Simulation summary

## ZnBe3Te4 (P-4m2)
HSE06 results
computed band gap: 2.65 eV

## Si2ON2 (R-3m, No. 166)
HSE06 results
computed band gap: 5.51 eV

## MgAl3SnN5 (I-4, No. 82)
HSE06 results
computed band gap: 3.38 eV

## Ba2GeS4 (Pnma, No. 62)
HSE06 results
computed band gap: 3.39 eV

## Zn3TeO6 (R-3)
HSE06 results
computed band gap: 3.37 eV

## MgS (P63/mmc)
HSE06 results
computed band gap: 4.12 eV

## Ag2HgGeTeS3 (Cm, No. 8)
G0W0 with spin-orbit coupling results
computed band gap: 0.83 eV

## SrMg2As2 (P-3m1, No. 164)
r2SCAN+rVV10 results
computed band gap: 1.70 eV

## Ca2LaMn2O7 (Cmc21)
r2SCAN results
computed band gap: 0.00 eV

## BiInO3 (Pna2_1, No. 33)
HSEsol results
computed band gap: 4.16 eV

## Ba2As7Br (P21/m)
HSE06 results
computed band gap: 1.40 eV

## cubic BaSnO3 (Pm-3m, No. 221)
HSE06 results
computed band gap: 2.49 eV
measured: band gap 3.0 eV (perovskite, approximate)

## BaSrTiO4 (P4/nmm, No. 129)
HSE06 results
computed band gap: 3.48 eV

## InCrS2 (P2/c, No. 13)
r2SCAN results
computed band gap: 0.00 eV

## La2IrTa3O12 (P2_1, No. 4)
r2SCANh results
computed band gap: 2.83 eV

## CdAl3Sb3Se (R3m, No. 160)
DD-r2SCANH with spin-orbit coupling results
computed band gap: 0.72 eV

## Be2Al2O5 (C222_1, No. 20)
HSE06 results
computed band gap: 8.06 eV

## ZnNiP2S6 (Cc, No. 9)
r2SCAN+rVV10 results
computed band gap: 1.44 eV

## Th5Ge3 (P6_3/mcm, No. 193)
r2SCAN results
computed band gap: 0.00 eV

## Tl2Ti2O7 (Fd-3m)
HSE06 results
computed band gap: 0.58 eV

## K4ZnSe3 (P2_1/m, No. 11)
r2SCAN+rVV10 results
computed band gap: 2.37 eV

## T′-La2PdO4
HSE06 results
computed band gap: 0.59 eV

## CaZr2ON2 (P4/nmm, No. 129)
r2SCAN results
computed band gap: 0.00 eV

## Ni2FeO4 (Fd-3m, No. 227)
r2SCAN results
computed band gap: 0.00 eV

## Ba16Al7TiSnSb7S40 (Cm, No. 8)
HSEsol results
computed band gap: 1.85 eV

## Al2GeO5 (P-1, No. 2)
HSE06 results
computed band gap: 6.03 eV

## BaAc2GeSe2 (Pmma, No. 51)
r2SCAN+rVV10 results
computed band gap: 0.00 eV

## KLi2TaSi4O12 (C2, No. 5)
HSE06 results
computed band gap: 6.44 eV

## Li2HoYTe4 (P2/m)
HSE06 results
remark: 4f levels left out
computed band gap: 1.03 eV

## cubic CrN
r2SCAN+rVV10 results
computed band gap: 0.27 eV

## Ca3YSn8P8 (R-3m, No. 166)
r2SCAN results
computed band gap: 0.00 eV

## CsZnIn2As3 (P4_2/mmc, No. 131)
G0W0 with spin-orbit coupling results
computed band gap: 0.35 eV